Calculated properties

compound & case & method & remark & result \\
\hline
zero-bias MIM junction of FE Hf0.5Zr0.5O2(001) (Pca2_1) with W(110) on both sides & 8 cation layers, ordered cation arrangement, mismatch taken up by straining the bcc W, abrupt interfaces, no domain walls, P = 0 taken at cubic fluorite & PBEsol with a finer k-mesh on r²SCAN+rVV10 geometries & the same calculation in r2SCAN+rVV10 missed its lab check; includes any change in the interface's bonding & n-type SBH difference between polarization states (away from minus toward the electrode) -0.44 eV \\
zero-bias MIM junction of FE Hf0.5Zr0.5O2(111) (Pca2_1) with Ru(0001) on both sides & 6 cation planes thick, ordered alloy, hcp Ru strained to fit the film, abrupt single-domain model, polarization counted from cubic fluorite, with Mo in place of all the outermost cations and 1 O added for each outermost cation at its top interface, at the bottom electrode & PBEsol on r²SCAN+rVV10 geometries & the same calculation in r2SCAN+rVV10 missed its lab check; rough, as the potential in the film isn't linear; includes any change in the interface's bonding & n-type SBH difference between polarization states (away from minus toward the electrode) -0.11 eV \\
zero-bias MIM junction of FE HfO2(001) (Pca2_1) with Mo(110) on both sides & 8 cation planes thick, bcc Mo strained to fit the film, abrupt single-domain model, polarization counted from cubic fluorite, with 1 O added for each outermost cation at its top interface, at the bottom electrode & PBEsol on r²SCAN+rVV10 geometries & the same calculation in r2SCAN+rVV10 missed its lab check; includes any change in the interface's bonding & n-type SBH difference between polarization states (away from minus toward the electrode) -0.43 eV \\
short-circuited MoN(0001)/ZrO2(001)/MoN(0001) capacitor with a polar Pca2_1 film and Mo-terminated electrodes & tFE = 8 cation layers, MoN (NiAs type) strained to the FE, abrupt interfaces, single domain, P referenced to Fm-3m fluorite & LDA on r²SCAN+rVV10 geometries & the same calculation in r2SCAN+rVV10 missed its lab check; the electrode is strained by up to 7.6%; includes any change in the interface's bonding & n-type SBH difference between polarization states (away from minus toward the electrode) -0.88 eV \\
shorted parallel-plate capacitor made of (0001)-oriented WZ Al0.67Sc0.33N and (111)-oriented, titanium-terminated TiN electrodes & 8 cation planes thick, ordered alloy with zigzag chains of the rarer cation, rock-salt TiN strained to fit the film, single domain, with In in place of all the outermost cations at its top interface, at the top electrode & PBEsol on r²SCAN+rVV10 geometries & the same calculation in r2SCAN+rVV10 missed its lab check; the electrode is strained by up to 5.6%; an interface reacted; includes any change in the interface's bonding & n-type SBH difference between polarization states (away from minus toward the electrode) 0.71 eV \\
short-circuited metal/ferroelectric/metal stack of wurtzite Al0.67Sc0.33N (0001) on Mo(110), topped by Al(111) & 8 cation planes thick, ordered alloy with zigzag chains of the rarer cation, bcc Mo and fcc Al strained to fit the film, abrupt single-domain model, at the top electrode & RPBE on r²SCAN+rVV10 geometries & the same calculation in r2SCAN+rVV10 missed its lab check; an electrode reconstructed; includes any change in the interface's bonding & n-type SBH difference between polarization states (away from minus toward the electrode) -0.06 eV \\
shorted parallel-plate capacitor made of (0001)-oriented WZ Al0.86Sc0.14N and (111)-oriented, nitrogen-terminated NbN electrodes & 8 cation monolayers, zigzag-chain minority-cation order, rs-NbN epitaxially strained to the film, single-domain state & PBEsol on r²SCAN+rVV10 geometries & the same calculation in r2SCAN+rVV10 missed its lab check; an electrode reconstructed; an interface reacted; includes any change in the interface's bonding & n-type SBH difference between polarization states (away from minus toward the electrode) 0.55 eV \\
short-circuited TiN(111)/HfO2(001)/TiN(111) capacitor with a polar Pca2_1 film and Ti-terminated electrodes & 8 cation planes thick, rock-salt TiN strained to fit the film, abrupt single-domain model, polarization counted from cubic fluorite, with 1/2 O removed for each outermost cation at its top interface, at the bottom electrode & RPBE on r²SCAN+rVV10 geometries & the same calculation in r2SCAN+rVV10 missed its lab check; electrons in the film probably pin an interface's barrier; includes any change in the interface's bonding & n-type SBH difference between polarization states (away from minus toward the electrode) -0.26 eV \\
zero-bias MIM junction of FE Hf0.5Zr0.5O2(001) (Pca2_1) with Mo(110) on both sides & 8 cation planes thick, ordered alloy, bcc Mo strained to fit the film, abrupt single-domain model, polarization counted from cubic fluorite, with Mo in place of all the outermost cations and 1 O added for each outermost cation at its top interface, at the bottom electrode & PBEsol on r²SCAN+rVV10 geometries & the same calculation in r2SCAN+rVV10 missed its lab check; sensitive to spin; includes any change in the interface's bonding & n-type SBH difference between polarization states (away from minus toward the electrode) 0.22 eV \\
a shorted capacitor of polar (Pca21) Hf0.5Zr0.5O2 (111) between Ir(111) electrodes & 6 cation planes thick, ordered alloy, fcc Ir strained to fit the film, abrupt single-domain model, polarization counted from cubic fluorite, with 1/2 N added for each outermost cation at its top interface, at the top electrode & TASK on r²SCAN+rVV10 geometries & the same calculation in r2SCAN+rVV10 missed its lab check; includes any change in the interface's bonding & n-type SBH difference between polarization states (away from minus toward the electrode) 0.60 eV \\
a shorted capacitor of polar (Pca21) ZrO2 (001) between Pd(111) electrodes & 8 cation planes thick, fcc Pd strained to fit the film, abrupt single-domain model, polarization counted from cubic fluorite & TASK on r²SCAN+rVV10 geometries & the same calculation in r2SCAN+rVV10 missed its lab check; the electrode is strained by up to 5.9%; includes any change in the interface's bonding & n-type SBH difference between polarization states (away from minus toward the electrode) -0.70 eV \\
shorted parallel-plate capacitor made of (0001)-oriented WZ ZnO and (111)-oriented, titanium-terminated TiC electrodes & slab spanning 8 cation planes, NaCl-structure TiC constrained to the film's in-plane lattice, one domain & RPBE on r²SCAN+rVV10 geometries & the same calculation in r2SCAN+rVV10 missed its lab check; the electrode is strained by up to 5.7%; an interface reacted; sensitive to the k-mesh; a band edge is near the Fermi level in r2SCAN+rVV10, so carriers may spill into the film; includes any change in the interface's bonding & n-type SBH difference between polarization states (away from minus toward the electrode) -1.42 eV \\
wurtzite-phase AlN (0001) layer between two grounded Ru (0001) contacts & 8 cation planes thick, hcp Ru strained to fit the film, abrupt single-domain model, with 1/3 N added for each outermost cation at its top interface, at the top electrode & TASK on r²SCAN+rVV10 geometries & the same calculation in r2SCAN+rVV10 missed its lab check; includes any change in the interface's bonding & n-type SBH difference between polarization states (away from minus toward the electrode) -0.48 eV \\
a shorted capacitor of polar (Pca21) Hf0.5Zr0.5O2 (001) between Ti-ended TiN(111) electrodes & 8 cation planes thick, ordered alloy, rock-salt TiN strained to fit the film, abrupt single-domain model, polarization counted from cubic fluorite, with 1/2 O removed and 1/2 F added for each outermost cation at its top interface, at the bottom electrode & LDA on r²SCAN+rVV10 geometries & the same calculation in r2SCAN+rVV10 missed its lab check; includes any change in the interface's bonding & n-type SBH difference between polarization states (away from minus toward the electrode) 0.41 eV \\
zero-bias MIM junction of FE ZrO2(111) (Pca2_1) with Ru(0001) on both sides & 6 cation planes thick, hcp Ru strained to fit the film, abrupt single-domain model, polarization counted from cubic fluorite, with 1/2 O removed for each outermost cation at its top interface, at the bottom electrode & r²SCAN+rVV10 & this method missed its lab check; includes any change in the interface's bonding & n-type SBH difference between polarization states (away from minus toward the electrode) -0.28 eV; screening length λ_eff -0.036 Å \\
short-circuited TiN(111)/ZrO2(001)/TiN(111) capacitor with a polar Pca2_1 film and Ti-terminated electrodes & 8 cation planes thick, rock-salt TiN strained to fit the film, abrupt single-domain model, polarization counted from cubic fluorite, with 1/2 O removed and 1/2 F added for each outermost cation at its top interface, at the top electrode & spin-polarized r²SCAN+rVV10 on geometries relaxed without spin & the same calculation in r2SCAN+rVV10 missed its lab check; a band edge is near the Fermi level in r2SCAN+rVV10, so carriers may spill into the film; electrons in the film probably pin an interface's barrier; includes any change in the interface's bonding & n-type SBH difference between polarization states (away from minus toward the electrode) 0.08 eV \\
shorted parallel-plate capacitor made of (0001)-oriented WZ Zn0.67Mg0.33O and (001)-oriented, aluminum-terminated RuAl electrodes & abrupt-interface single-domain slab with 8 cation planes, minority cations forming ordered zigzag chains, film lattice imposed in plane on CsCl-type RuAl & LDA on r²SCAN+rVV10 geometries & the same calculation in r2SCAN+rVV10 missed its lab check; the electrode is strained by up to 5.9%; sensitive to the k-mesh; carriers spilled into the film in r2SCAN+rVV10, so barriers and fields reflect a pinned band edge, not the interface; includes any change in the interface's bonding & n-type SBH difference between polarization states (away from minus toward the electrode) 0.29 eV \\
a shorted capacitor of wurtzite AlN (0001) between Al(111) electrodes & 12 cation planes thick, fcc Al strained to fit the film, abrupt single-domain model & RPBE on r²SCAN+rVV10 geometries & the same calculation in r2SCAN+rVV10 missed its lab check; an electrode reconstructed; includes any change in the interface's bonding & n-type SBH difference between polarization states (away from minus toward the electrode) -0.10 eV \\
a shorted capacitor of wurtzite Al0.67Sc0.33N (0001) between Pt(111) electrodes & 8 cation planes thick, ordered alloy with zigzag chains of the rarer cation, fcc Pt strained to fit the film, single domain, with 1/3 F added for each outermost cation at its top interface, at the top electrode & PBEsol on r²SCAN+rVV10 geometries & the same calculation in r2SCAN+rVV10 missed its lab check; an interface reacted; includes any change in the interface's bonding & n-type SBH difference between polarization states (away from minus toward the electrode) 1.03 eV \\
zero-bias MIM junction of FE HfO2(111) (Pca2_1) with Ru(0001) on both sides & 6 cation planes thick, hcp Ru strained to fit the film, abrupt single-domain model, polarization counted from cubic fluorite, with 1/2 O added for each outermost cation at its top interface, at the bottom electrode & LDA on r²SCAN+rVV10 geometries & the same calculation in r2SCAN+rVV10 missed its lab check; includes any change in the interface's bonding & n-type SBH difference between polarization states (away from minus toward the electrode) -0.10 eV \\
wurtzite-phase Al0.67Sc0.33N (0001) layer between two grounded Ru (0001) contacts & 8 cation planes thick, ordered alloy with zigzag chains of the rarer cation, hcp Ru strained to fit the film, abrupt single-domain model, with 2/3 N added for each outermost cation at its top interface, at the top electrode & TASK on r²SCAN+rVV10 geometries & the same calculation in r2SCAN+rVV10 missed its lab check; includes any change in the interface's bonding & n-type SBH difference between polarization states (away from minus toward the electrode) 0.39 eV \\